When OsTl2NiO6 (space group Fm-3m, cubic) is calculated with PBEsol+DMFT (remark: not the ground state), the largest persistent d-electron local moment in the paramagnet is 1.864 μ_B and the max. instantaneous d moment is 1.911 μ_B.
When RhIr2Sc4 (space group R-3m, rhombohedral) is calculated with PBEsol+DMFT, the largest persistent d-electron local moment in the paramagnet is 0.032 μ_B, the max. instantaneous d moment is 1.164 μ_B and the effective mass enhancement is 1.004.